formula  space group  method  remark  result
hexagonal Al3RuW2  P63/mmc  rev-vdW-DF2  -  density of states N(E) averaged over approximately E_F ± 0.4 eV 0.488 states/eV per atom
cubic Ge3P4  Fd-3m  HISS  -  density of states N(E) averaged over approximately E_F ± 0.4 eV 0.323 states/eV per atom
monoclinic C3GeSi5Sn  Cm  OFR2  -  density of states N(E) averaged over approximately E_F ± 0.4 eV 0.212 states/eV per atom
triclinic C3Ge2Si3Sn4  P1  r2SCAN  -  density of states N(E) averaged over approximately E_F ± 0.4 eV 0.118 states/eV per atom; maximum phonon frequency at Γ (simulation cell) 584.6 1/cm; mixing energy relative to Ge2SiC and Sn2SiC in the R3m structure 19.22 meV/atom
In4Co4BiSb3  P-43m  HSE06  -  density of states N(E) averaged over approximately E_F ± 0.4 eV 0.552 states/eV per atom
TiSn2S2Se4  C2/m  LDA  -  density of states N(E) averaged over approximately E_F ± 0.4 eV 0.273 states/eV per atom
ZnGaSnSb3  Imm2  AM05  doubtful  density of states N(E) averaged over approximately E_F ± 0.4 eV 0.107 states/eV per atom
CuS  P63mc  r2SCAN+D3(BJ)-ATM  -  density of states N(E) averaged over approximately E_F ± 0.4 eV 0.759 states/eV per atom